{"formula": "[Ru(S2O3)(H2O)5]+ (solvent: water)", "case": "octahedral, doublet, ligand bound by 1 S; ligand, in any protonation state: thiosulfate", "xc": "ωB97M-V/SMD//B3LYP-D4 with no outer waters", "Wiberg bond order of the Ru–S bond to the ligand": 0.98, "lowest Ru–OH2 Wiberg bond index": 0.24, "maximum ruthenium–water bond order (Wiberg)": 0.38}